Simulation summary

| Formula | Symmetry | Theory | Perceptual lightness L* | Colour parameter a* | CIELAB b* (+ yellow, − blue) | Chroma C* |
|---|---|---|---|---|---|---|
| Ca6IrAu | P-31c | r²SCAN | 81 | 1 | 6 | 6 |
| NbRh4In3 | I4/mmm | r²SCAN | 80 | 0.00 | 1 | 1 |
| Sc5Zr3N8 | R-3m | r²SCAN | 47 | 68 | 1 | 68 |
| ScTaCr4 | F-43m | r²SCAN | 85 | -1 | 5 | 5 |
| Hf2Ni3Al | P63/mmc | r²SCAN | 81 | -2 | -2 | 3 |
| BaAg4Zn2 | I4/mmm | r²SCAN | 86 | -4 | 5 | 6 |
| Sr2Pd4Zn3Sn | P-4m2 | r²SCAN | 84 | -3 | 11 | 11 |
| TaPd6Cu5 | Cmmm | r²SCAN | 83 | -1 | -1 | 2 |
| Zr3GeN2 | P63/mmc | r²SCAN | 86 | -1 | 6 | 6 |
| NbPd4Cu | C2/m | r²SCAN | 80 | 2 | -3 | 4 |
| Mg3In4Bi | C2/m | r²SCAN | 93 | 0.00 | 0.00 | 1 |
| ZrTi2 | Cmcm | r²SCAN | 82 | 0.00 | 1 | 1 |
| Ti2CrCoRh2Al2 | P-4m2 | r²SCAN | 77 | 0.00 | 0.00 | 0.00 |
| Ba2AgSb | Amm2 | r2SCAN+rVV10 | 64 | -2 | -6 | 7 |
| Y4CuC2S | P-6m2 | r²SCAN | 74 | -4 | -2 | 5 |
| LaPt4Bi12 | Im-3 | r2SCAN+rVV10 | 83 | 0.00 | 1 | 1 |